DD-PBE0 on HSE06 geometries gives the F_O-V_O complex in theta-aluminium oxide (charge 0, spin 1/2, on the O site with 3 Al at a mean 1.83 Å and the O site with 3 Al at a mean 1.79 Å, about C1 symmetry, nucleus: Al with 3 O at 1.78 to 1.84 Å and 1 Al at 2.46 Å, 2.46 Å from the atom with the most spin) a ²⁷Al nuclear quadrupole coupling constant (NQCC) of 13.3 MHz and a spin density integrated over the atom's Voronoi cell of 0.151 electrons.